Computed values

formula & space group & theory & mass per unit volume [g/cm^3] & signed distance to the hull of all other phases (positive above) [meV/atom] & atomization energy per atom [eV per atom] \\
\hline
K$_2$CoMnS$_4$ & F222 & r²SCAN & 2.71 & 17 & 3.69 \\